MgO, interstitial hydrogen adjacent to interstitial hydrogen (Hᵢ–Hᵢ), charge -1, spin 1/2, about D2h symmetry, nucleus: Mg with 6 O at 2.05 to 2.12 Å, 3.88 Å from the atom with the most spin, mean of 4 alike | HSE (remark: this charge is never the stable one; the isotropic part lacks core polarization) | ²⁵Mg principal hyperfine coupling constant of smallest magnitude -0.38 MHz | intermediate-magnitude principal value of the ²⁵Mg hyperfine tensor -0.44 MHz | principal value of A(²⁵Mg) with the greatest magnitude -0.70 MHz